{"compound": "Zr2TaGe2", "space_group": "P4/mbm", "system": "(100) surface, 3.5 Å film", "method": "r2SCAN", "surface energy [J/m^2]": 2.44}
{"compound": "CsCuSe", "space_group": "Cmcm", "system": "(100) facet, t_film = 8.2 Å", "method": "HISS+SOC", "remark": "doubtful: it includes the strain energy of another functional's geometry", "surface energy [J/m^2]": 0.28}
{"compound": "CaPd2GaGe", "space_group": "P4/nmm", "system": "(100) facet, t_film = 8.3 Å", "method": "r2SCAN", "surface energy [J/m^2]": 1.08}
{"compound": "Y2InSn2", "space_group": "P4/mbm", "system": "(100) surface, 7.7 Å film", "method": "LDA", "remark": "doubtful: it includes the strain energy of another functional's geometry", "surface energy [J/m^2]": 0.93}
{"compound": "Nb2MnSi2", "space_group": "P4/mbm", "system": "(100) facet, t_film = 12.6 Å", "method": "BEEF-vdW", "remark": "not the ground state; doubtful: it includes the strain energy of another functional's geometry", "surface energy [J/m^2]": 2.71}
{"compound": "Ag3In2Sn2", "space_group": "C2/m", "system": "(001) facet, t_film = 9.6 Å", "method": "r2SCAN+SOC", "remark": "doubtful: it includes the strain energy of another functional's geometry", "surface energy [J/m^2]": 0.41}
{"compound": "Hf2TiVN4", "space_group": "R-3m", "system": "(11-20) surface, 6.2 Å film", "method": "PBEsol", "surface energy [J/m^2]": 2.85}
{"compound": "Ti3Sn", "space_group": "Cmcm", "system": "(110) facet, t_film = 10.0 Å", "method": "HSEsol", "remark": "doubtful: it includes the strain energy of another functional's geometry", "surface energy [J/m^2]": 1.76}
{"compound": "Ba2Cu2O3", "space_group": "C2/m", "system": "(100) facet, t_film = 19.4 Å", "method": "HSE06", "surface energy [J/m^2]": 0.51}
{"compound": "ThNiPb", "space_group": "F-43m", "system": "(110) facet, t_film = 9.3 Å", "method": "TM", "remark": "doubtful: it includes the strain energy of another functional's geometry", "surface energy [J/m^2]": 1.54}
{"compound": "Mn4RhCo3", "space_group": "I4/mmm", "system": "(100) facet, t_film = 4.0 Å", "method": "PBEsol+SOC", "remark": "doubtful: it includes the strain energy of another functional's geometry", "surface energy [J/m^2]": 2.81}
{"compound": "Li2ZnSi", "space_group": "F-43m", "system": "(110) facet, t_film = 8.5 Å", "method": "SevenNet-l3i5 (machine-learned potential)", "surface energy [J/m^2]": 0.42}
{"compound": "TaVSi", "space_group": "P4/nmm", "system": "(100) facet, t_film = 5.3 Å", "method": "MS0", "remark": "doubtful: it includes the strain energy of another functional's geometry", "surface energy [J/m^2]": 2.94}
{"compound": "TaNi2Al5", "space_group": "I4/mmm", "system": "(100) facet, t_film = 3.9 Å", "method": "HSE06", "remark": "doubtful: it includes the strain energy of another functional's geometry", "surface energy [J/m^2]": 1.93}
{"compound": "YFe4Sn6", "space_group": "I-42m", "system": "(001) facet, t_film = 14.1 Å", "method": "PBEsol", "remark": "doubtful", "surface energy [J/m^2]": 1.20}
{"compound": "chalcopyrite CuBSe2", "space_group": "I-42d", "system": "(110) facet, t_film = 9.3 Å", "method": "HSE06", "surface energy [J/m^2]": 0.25}